Simulation summary

Compound & Space group & System & Theory & Remark & Result \\
\hline
Ti$_{4}$RhPd & P4/mmm, tetragonal & - & HSE06 & - & density of states within about 0.2 eV of the Fermi level 0.459 states/eV per atom \\
Mg$_{4}$Bi$_{2}$N & I4/mmm, tetragonal & - & PBEsol & - & density of states within about 0.2 eV of the Fermi level 0.345 states/eV per atom; shear modulus (Hill average) 17.49 GPa; Young's modulus (Hill average) 47.81 GPa; elastic constant C11 88.83 GPa; elastic constant C12 54.30 GPa; elastic constant C13 37.98 GPa \\
PtCu$_{4}$ & I4/mmm, tetragonal & - & HSE06 & - & density of states within about 0.2 eV of the Fermi level 0.242 states/eV per atom \\
ScRhPtIn & - & (100)-cut slab, thickness ≈ 11 Å, Cd substituted for the outermost In & HSE06 & - & density of states within about 0.2 eV of the Fermi level 0.379 states/eV per atom \\
Ta$_{5}$Mo$_{3}$ (110) & P4/mmm, tetragonal & 11.4-Å-thick slab & HSE06 & - & density of states within about 0.2 eV of the Fermi level 0.540 states/eV per atom \\
Rh$_{8}$Co (001) & I4/mmm, tetragonal & 7.5-Å-thick slab & HISS & not the ground state & density of states within about 0.2 eV of the Fermi level 0.362 states/eV per atom; spin polarisation near the Fermi level -26.58 %; largest spin moment on one atom 2.539 μB \\
Mg$_{3}$RhCu$_{2}$ (110) & P4/mmm, tetragonal & 6.6-Å-thick slab & HSE06 & doubtful & density of states within about 0.2 eV of the Fermi level 0.223 states/eV per atom \\
Ba$_{4}$GaO (100) & Pmn2$_{1}$, orthorhombic & 10.6-Å-thick slab & r2SCAN & - & density of states within about 0.2 eV of the Fermi level 0.583 states/eV per atom \\